Calculated properties

crystal, case, method, remark, smallest-magnitude principal value of the ²⁷Al hyperfine tensor [MHz], principal ²⁷Al hyperfine coupling of second-largest magnitude [MHz], largest-magnitude principal value of the ²⁷Al hyperfine tensor [MHz]
AlN, "C–Mg complex (C_N–Mg_Al), charge +1, spin 1/2, about C1 symmetry, nucleus: Al with 4 N at 1.87 to 1.99 Å, 3.0 Å from the atom with the most spin", HSE06, this charge is never the stable one; the isotropic part lacks core polarization, 21.7, 22.4, 29.9